Compound & Space group & System & Theory & Remark & Surface energy σ [J/m²] \\
\hline
BaSbO2Br & Cmcm & (130) surface & r²SCAN+rVV10 & - & 0.47 \\
cubic actinium oxyfluoride (AcOF) & #216 & (110)-oriented surface & r2SCAN meta-GGA & - & 0.81 \\
(311)-oriented cubic aluminum arsenide surface & - & - & r²SCAN+rVV10 & may be polar & 1.26 \\
(001)-oriented orthorhombic SnSr2 surface & #62 & - & r2SCAN meta-GGA & - & 0.57 \\
(100)-oriented tetragonal Ti4Sr3BaO12 surface & #107 & - & r2SCAN meta-GGA & - & 1.30 \\
La6CoHg2 & Amm2 & (011) surface, no spin & r2SCAN meta-GGA & perhaps lowered by a distortion & 0.81 \\
(013)-oriented orthorhombic In8SiO14 surface & #26 & - & r2SCAN meta-GGA & may be polar & 0.87 \\
Cs4Tl2O & R-3m & (01-12) surface & r2SCAN meta-GGA & - & 0.10 \\